Calculated properties

According to DD-RSH-CAM, Gd at the B position in cubic boron arsenide (remark: this charge state isn't settled) has a nearest-neighbour distance d$_{NN}$ of Gd (neighbour: As), charge +2 of 2.50 Å, a distance of the Gd atom from the lattice site, charge +2 of 0.94 Å, a nearest-neighbour distance d$_{NN}$ of Gd (neighbour: As), charge +1 of 2.54 Å, a distance of the Gd atom from the lattice site, charge +1 of 0.91 Å, a nearest-neighbour distance d$_{NN}$ of Gd (neighbour: As), charge 0 of 2.48 Å and a distance of the Gd atom from the lattice site, charge 0 of 1.03 Å.